At the LDA level, Ti2NbCoIr2Al6 (Amm2) (remark: doubtful: it includes the strain energy of another functional's geometry) shows a formation energy from the elements of -0.62 eV/atom.
According to HSE06, Sn$_3$Mg$_4$GeSb$_8$ (P1) has a crystal density of 4.601 g cm⁻³, a mean nearest-neighbor separation of 2.758 Å, a cell parameter a of 7.491 Å, a b of 7.867 Å, a unit cell dimension c of 9.188 Å and an average distance from the Sb site to its 4 nearest neighbors of 2.803 Å.
At the CAM-B3LYP level, In$_2$AgSbTe$_2$ (I$\bar{4}$m2) shows a computed lowest direct band-gap energy E$_{dir}$ of 2.682 eV.
At the r2SCAN level, NiPdGe (P4/nmm) (-1.5% biaxial strain in the (110) plane) shows a strain perpendicular to the (110) plane of 1.412 %.